AlMe2Cl adsorbed on α-cristobalite SiO2(101) with 4.9 single silanols per nm², coverage 0.61 per nm², intact by rev-vdW-DF2//r²SCAN+rVV10 (remark: the same calculation in r2SCAN+rVV10 missed its lab check; counts from the monomer, though the vapour can be largely dimers) → adsorption energy (negative if bound) -1.26 eV